DFT results

Calculations on a Ga atom (bonded to 4 O; 2.93 Å from the defect) at interstitial H (charge +1; as a hydroxyl; nearest metals Zn at 2.4 Å, Zn at 2.5 Å, Zn at 2.5 Å, In at 2.7 Å and Ga at 2.9 Å) in amorphous InGaZnO₄ with r2SCAN (remark: not checked against measurements; a learned potential made the glass; without the cell's charged background, about 0.2 eV higher per unit of positive charge; with the core hole its sign may differ) yield an initial-state ΔBE(Ga 1s) vs. the Ga mean in the defect-free film of -0.07 eV and an initial-state ΔBE(Ga 1s) vs. the same atom without the defect of 0.13 eV.